Calculated properties

amorphous Ga-Zn mixed oxide with a molar Ga-to-Zn ratio of 1:1, Ga atom (bonded to 4 O; 3.65 Å from the defect) at an O vacancy (charge +2; the missing O was bonded to 2 Ga and 2 Zn; nearest metals Ga at 2.2 Å, Zn at 2.4 Å, Zn at 2.5 Å, Ga at 2.6 Å and Ga at 3.2 Å) by DFT-r2SCAN (remark: not checked against measurements; a learned potential made the glass; without the cell's charged background, about 0.2 eV higher per unit of positive charge; with the core hole its sign may differ) => initial-state Ga 1s binding energy relative to the average for gallium in the defect-free film 0.64 eV, initial-state Ga 1s core-level binding energy shift relative to the same atom in the defect-free structure 0.30 eV
amorphous In-Ga mixed oxide with a molar In-to-Ga ratio of 1:2, Ga atom (bonded to 5 O; to 6 O without the defect; 2.10 Å from the defect) at an O vacancy (charge 0; the missing O was bonded to 2 In and 2 Ga; nearest metals In at 1.8 Å, Ga at 2.1 Å, Ga at 2.1 Å, In at 2.6 Å and Ga at 3.3 Å) by DFT-r2SCAN (remark: not checked against measurements; a learned potential made the glass; with the core hole its sign may differ) => initial-state Ga 1s binding energy relative to the average for gallium in the defect-free film 0.22 eV, initial-state Ga 1s core-level binding energy shift relative to the same atom in the defect-free structure 0.50 eV
am-Ga2O3, Ga atom (neighbours O at 1.85, 1.87, 1.92, 2.01 and 2.04 Å; nearest metal Ga at 2.78 Å), quenched, defect-free, sample ID 6 by DFT-r2SCAN (remark: not checked against measurements; a learned potential made the glass) => initial-state Ga 1s binding energy relative to the average for gallium in the defect-free film -0.29 eV
amorphous In-Ga mixed oxide with a molar In-to-Ga ratio of 1:5, Ga atom (bonded to 4 O; 2.39 Å from the defect) at interstitial H (charge +1; as a hydroxyl; nearest metals Ga at 2.4 Å, Ga at 2.5 Å, Ga at 2.6 Å, Ga at 2.8 Å and Ga at 3.1 Å) by DFT-r2SCAN (remark: not checked against measurements; a learned potential made the glass; includes a lasting rearrangement of the glass; without the cell's charged background, about 0.2 eV higher per unit of positive charge; with the core hole its sign may differ) => initial-state Ga 1s binding energy relative to the average for gallium in the defect-free film -0.24 eV, initial-state Ga 1s core-level binding energy shift relative to the same atom in the defect-free structure 0.08 eV
amorphous In-Ga-Zn-O (In:Ga:Zn = 1:4:1), Ga atom (bonded to 4 O; 4.00 Å from the defect) at an O vacancy (charge +2; the missing O was bonded to 3 Ga; nearest metals Ga at 1.7 Å, Ga at 2.3 Å, Ga at 2.3 Å, Ga at 3.4 Å and Ga at 3.6 Å) by DFT-r2SCAN (remark: not checked against measurements; a learned potential made the glass; without the cell's charged background, about 0.2 eV higher per unit of positive charge; with the core hole its sign may differ) => initial-state Ga 1s binding energy relative to the average for gallium in the defect-free film 0.09 eV, initial-state Ga 1s core-level binding energy shift relative to the same atom in the defect-free structure 0.06 eV
amorphous Ga-Zn mixed oxide with a molar Ga-to-Zn ratio of 2:1, Ga atom (neighbours O at 1.81, 1.84, 1.87 and 1.89 Å; nearest metal Ga at 3.09 Å), quenched, defect-free, sample ID 7 by DFT-r2SCAN (remark: not checked against measurements; a learned potential made the glass) => initial-state Ga 1s binding energy relative to the average for gallium in the defect-free film 0.05 eV